First-principles data

[PET-MAD-S 1.6+D3(BJ) (machine-learned potential)] AsBaCaCdP (space group Cmc2_1): average volume per atom = 26.9 A^3/atom
[WC] Mg3HgTe4 (space group P-43m): Hill-averaged shear modulus G_H = 11.27 GPa, Hill-averaged Young's modulus = 30.81 GPa, elastic constant C11 = 47.66 GPa, elastic constant C12 = 34.04 GPa, elastic constant C44 = 15.79 GPa, VRH Poisson's ratio = 0.367